First-principles data

HSE06 run on monoclinic HfO2 [P21/c], interstitial Li, net spin 0 μB at charge +1 and 1 μB at charge 0 (remark: one charge is never the lowest (negative U); from an extrapolated curve; such values missed their lab check) finished: reorganisation energy λ for q = 0, starting at the q = +1 equilibrium geometry = 0.77 eV, Huang–Rhys S of the final charge state 0 after a vertical transition at the geometry of charge state +1 = 20
scalar-relativistic r²SCAN run on an isolated pair of neutral Cr and Fe atoms, lowest electronic state found finished: excitation energy from the lowest to the next electron configuration found at 1.6 Å = 0.04 eV, excitation energy from the lowest to the next electron configuration found at 1.8 Å = 0.09 eV, excitation energy from the lowest to the next electron configuration found at 2 Å = 0.08 eV
RPBE-D3//r²SCAN+rVV10 run on GaMe3 adsorbed on bare α-quartz SiO2(0001), closed by siloxane bridges, adsorbed as the whole molecule, 0.70 per square nanometre (remark: not checked against measurements) finished: energy of adsorption, negative when adsorption is favorable = -0.44 eV
rev-vdW-DF2 run on acetylacetonate release MoO2(acac)* → MoO2* + acac* on molybdenum (110), acac: acetylacetonate (remark: the barrier may be too low, as DFT didn't follow the whole path; an earlier saddle may be higher) finished: transition-state Mo–C bond length for the bond being broken = 3.12 Å, modulus of the imaginary harmonic frequency of the transition structure on a rigid slab = 40 1/cm, net Bader charge of the adsorbate at the transition state = -2.56 e, ZPVE correction to the forward barrier height = 0.04 eV
PBE0-D3(BJ) run on gas-phase reaction AlCl2(OCH2CF3) → AlCl2 + OCH2CF3 (remark: not checked against measurements) finished: BDE at 298 K = 458.7 kJ mol⁻¹, reaction entropy at 298 K and 1 bar = 192 J/(mol K)
ωB97M-V//ωB97X-D3(BJ) run on gas-phase dissociation Ti(C5Me5)(OMe)3⁺ → Ti(OMe)3 + C5Me5⁺ (remark: not checked against measurements) finished: E_diss at 0 K = 2.63 eV
r²SCAN+rVV10 run on polar Pca2₁ ZrO2 containing Al on 6.25% of cation sites together with compensating O-site vacancies on 1.56% of O sites, (001)-oriented film at 0% biaxial strain, single Zr30Al2O63 special quasirandom structure finished: mass density ρ = 5.866 g/cm³, effective polar phonon frequency = 275 1/cm
scalar-relativistic CCSD(T) run on hydrogen–scandium neutral-atom pair in isolation, lowest electronic state found, relative to the separated-atom limit (remark: not checked against measurements) finished: interatomic potential at 1.2 Å = 0.740 eV, interatomic potential at 1.3 Å = -0.493 eV, interatomic potential at 1.4 Å = -1.320 eV
PBE0-D3(BJ) run on gaseous Zn(acac)2, acac: acetylacetonato finished: central-atom-to-ligand Zn-O distance = 1.937 Å, IAO partial charge of the central Zn atom = 1.53 e, q_Bader(Zn), central atom = 1.39 e
r²SCAN+rVV10 on rescaled r²SCAN geometries run on AlNi3 [Pm-3m], F_i, most stable position, F coordination: 1 Al + 3 Ni, F precursor: HF, by-product: H2 (remark: not checked against measurements; run without spin, though r2SCAN would give the crystal moments) finished: energy of solution ΔE_sol (ZPE not included) = 3.55 eV, solution energy including r2SCAN zero-point energy = 3.52 eV
r²SCAN on HSE06 geometries run on cassiterite (SnO2), N_O, charge +1, spin 1, about Cs symmetry, nucleus: Sn with 5 O at 1.99 to 2.06 Å and 1 N at 2.43 Å, 2.43 Å from the atom with the most spin (remark: this charge is never the stable one; the isotropic part lacks core polarization) finished: ¹¹⁹Sn isotropic hyperfine parameter = 309 MHz, A_dip(¹¹⁹Sn) (A∥ = A_iso + 2A_dip) = -4.35 MHz
r²SCAN with semicore states run on a-InGaZnO (In:Ga:Zn = 4:2:3), O atom (bonded to 2 In, 1 Ga and 1 Zn at 1.95 to 2.34 Å), quenched, defect-free, sample ID 6 (remark: such values missed their lab check; a learned potential made the glass) finished: ¹⁷O quadrupolar coupling constant C_Q = 2.23 MHz
r²SCAN+rVV10 run on PhSH adsorbed on bare Ru(0001), adsorbed as the whole molecule, 0.99 per square nanometre (remark: at best metastable, as a reacted form is lower in r2SCAN+rVV10) finished: deformation energy of the substrate = 0.22 eV, E(adsorbate in adsorbed geometry) − E(relaxed free adsorbate) = 1.05 eV, adsorbate-surface interaction energy relative to the deformed fragments = -4.91 eV, adsorption energy contribution from nonlocal vdW correlation = -0.95 eV
r²SCAN run on amorphous InGaZnO4 quenched at 270 K/ps, In atom (bonded to 5 O; 3.52 Å from the defect) at an O vacancy holding two H (charge 0; as two H on metals; the missing O was bonded to 1 In, 1 Ga and 2 Zn; nearest metals Ga at 1.8 Å, Zn at 2.0 Å, In at 2.2 Å, Zn at 2.3 Å and In at 3.6 Å) (remark: not checked against measurements; a learned potential made the glass; with the core hole its sign may differ) finished: initial-state In 1s core-level shift (CLS) from the mean In binding energy in the defect-free film = 0.34 eV, initial-state chemical shift of the In 1s XPS binding energy from the same atom's defect-free value = 0.01 eV
ωB97X-D3(BJ) run on gaseous MoF4(OH)⁻, triplet, anion of: tetrafluoro(hydroxo)molybdenum finished: largest ∠F–Mo–O = 119 °
HISS run on V_O defect in amorphous In-Ga-Zn oxide, In/Ga/Zn = 2/1/2, model 3 (161 atoms/cell) (remark: a learned potential made the glass; not checked against measurements) finished: macroscopic migration barrier, highest saddle on the easiest long-range path minus deepest-site energy, q = +2 = 1.55 eV
PBEsol run on TiAl3 [I4/mmm], Al_Ti-V_Ti pair, TiAl3 prototype, Pearson symbol tI8 (remark: the same calculation in r2SCAN missed its lab check on diffusion in compounds) finished: effective defect formation energy in the stoichiometric compound at 300 °C = 2.64 eV
PW6B95-D3(BJ)//ωB97X-D3(BJ) run on gas-phase reaction Si(CH3)3(NHSi(CH3)3) + Si(OH)(OSiH3)3 → Si(CH3)3(OSi(OSiH3)3) + Si(CH3)3(NH2), second reactant: a molecular model of a lone silanol; surface modeled: silica (remark: not checked against measurements) finished: ΔH‡(298 K) relative to separated reactants on the singlet surface = 47.6 kJ mol⁻¹
r²SCAN run on a-In-Ga-O (cation ratio In:Ga = 1:5), O atom (bonded to 1 In and 2 Ga; 3.43 Å from the defect) at interstitial H (charge -1; as a hydroxyl; nearest metals Ga at 2.4 Å, Ga at 2.4 Å, In at 2.5 Å, In at 2.6 Å and Ga at 3.0 Å) (remark: not checked against measurements; a learned potential made the glass; metals trap two of the electrons, and in HSE06 such forms are almost never as stable as charge +1; without the cell's charged background, about 0.2 eV higher per unit of positive charge; with the core hole its sign may differ) finished: initial-state O 1s core-level shift (CLS) from the mean O binding energy in the defect-free film = -0.18 eV, initial-state chemical shift of the O 1s XPS binding energy from the same atom's defect-free value = -0.27 eV
scalar-relativistic r²SCAN run on an isolated pair of neutral Si and Ta atoms, lowest electronic state found finished: highest occupied molecular orbital energy at a separation of 0.25 Å = -4.38 eV, highest occupied molecular orbital energy at a separation of 0.3 Å = -4.73 eV, highest occupied molecular orbital energy at a separation of 0.35 Å = -5.10 eV, highest occupied molecular orbital energy at a separation of 0.4 Å = -4.58 eV, highest occupied molecular orbital energy at a separation of 0.45 Å = -4.83 eV, highest occupied molecular orbital energy at a separation of 0.5 Å = -4.31 eV
DD-PBE0 run on F-for-O substitution in amorphous In-Zn oxide with 1 In to every 5 Zn, on the site of a host O formerly bound to Zn (1.96 Å), Zn (1.99 Å), Zn (2.01 Å) and Zn (2.09 Å) (remark: a learned potential made the glass; not checked against measurements; one site in one model) finished: energy of the oxygen vacancy filling reaction with half a molecule of F2 (defect charge 0 unfilled and +1 filled, Fermi level at the conduction band minimum, negative if favoured) = -4.14 eV, energy of the oxygen vacancy filling reaction with half a molecule of F2 (defect charge +2 unfilled and +1 filled, Fermi level at the conduction band minimum, negative if favoured) = -4.18 eV
optB88-vdW//rev-vdW-DF2 run on the reaction N2* → 2 N* on Si-terminated TiSi(210) (axes b < c < a) (remark: not checked against measurements) finished: ΔE_rxn (species adsorbed separately) = -1.78 eV
TASK on r²SCAN geometries run on Sb-doped SiGe (F-43m, 8.7×10²⁰ cm⁻³, 3.7% of Si sites substituted), atomically ordered alloy, neutral dopants on a regular lattice, r2SCAN cell of the dopant-free crystal, SOC off (remark: not checked against measurements) finished: number of conduction electrons per impurity atom = 1
RPBE on rescaled r²SCAN geometries run on W [Pm-3n], vacancy-trapped oxygen, lowest-energy W site, O coordinated by 4 W (remark: not checked against measurements) finished: interstitial O–vacancy binding energy without zero-point correction (positive = attractive) = 1.68 eV, energy released when the vacancy captures an interstitial O atom (positive if exothermic, with r²SCAN zero-point correction) = 1.72 eV